Calculated properties

Formula  System  Theory  Remark  Result
rock-salt MgO with 1 Be for Mg in 16 formula units  (111) film at +2% biaxial strain, space group Cm  DD-PBE0 on r2SCAN+rVV10 geometries  not checked against measurements  theoretical band gap 7.44 eV
wurtzite AlN with Mg on 8.33% of the cation sites and Ti on 8.33% of the cation sites  (0001) film at +1% biaxial strain, one quasi-random Al40Mg4Ti4N48 cell  r2SCAN+rVV10  the same calculation in HSE06 missed its lab check  theoretical band gap (counting any defect levels) 2.22 eV